MgHf3S6 (space group C2/m) | PBEsol | net magnetization 0.00 μB/atom
gamma-PdCl2 (space group #14), temperature: 300, bands: hse06, carriers: holes, doping: 19 | phonons at Γ and the response to a field (r2SCAN+rVV10) | DC dielectric constant specified in the AMSET settings 6.3 | effective polar-optical-phonon (POP) energy 34 meV
Sn2Rb2O3 (space group #166) | r2SCAN's bands with HSE06's correction to the gap (with spin-orbit coupling) | calculated energy gap including spin-orbit interaction 1.70 eV
rhombohedral SmOF | r²SCAN | average volume per atom 14.2 Å³ per atom
PtMgLiSb (space group #216) | r²SCAN | r2SCAN electron-phonon resistivity at 300 K in the lowest-resistivity direction 41.93 μΩ-cm | ratio of the largest to the smallest principal resistivity calculated with r2SCAN 1 | Ziman resistivity ρ_e-ph at T = 77 K (r²SCAN) 8.16 μΩ-cm | temperature coefficient of the phonon-limited resistivity at 300 K in r2SCAN 0.35 % per K | τ_Drude(300 K) 20.0 fs | ħω_p (r²SCAN) 2.41 eV
Mg3CaTe4 (space group #166) | r2SCAN+rVV10 | average electron effective mass 0.75 mₑ
Ir2LaGe7 (space group #65) | r²SCAN | wavenumber of the softest optical phonon 25 cm-1 | frequency of the highest optical mode at q = 0 neglecting LO–TO splitting 286 cm-1 | La vibrational wavenumber (in phase with its own images) 62 cm-1
ZnS3 (space group Fdd2) | r²SCAN | net magnetization 0.00 μB/atom
Al2Au2La (space group #139) | PBEsol | average volume per atom 20.6 Å³ per atom
Ba2NaO (space group #140) | PET-MAD, harmonic, on a structure that the potential relaxed and DFT didn't | minimum optical mode frequency at Γ from a machine-learning force field (MLFF, imaginary modes negative) 45 cm-1 | highest Γ-point phonon frequency without LO-TO splitting (machine-learning potential) 395 cm-1 | lowest cell-doubling zone-boundary phonon frequency (MLIP, imaginary modes shown as negative) 24 cm-1 | imaginary soft-mode frequency from an ML potential (most negative value, 0 if none) 0 cm-1 | phonon ω_max (MLIP) 396 cm-1 | average phonon frequency from a machine-learning interatomic potential 136 cm-1
MoP2Se2 (space group #194) | r2SCAN+D4 | electron DOS mass 1.98 mₑ | minimum interband spacing to the next-higher band over near-edge electron states 0.00 eV | electron effective mass in the lightest direction 0.29 mₑ | m*_e along the heaviest axis 1.55 mₑ | interband spacing to the next-higher band at the electron band edge 0.13 eV | hole density-of-states effective mass 0.96 mₑ
cooperite (PtS) | HSE06, on the structure from r2SCAN | ε_∞ (HSE06) 10.44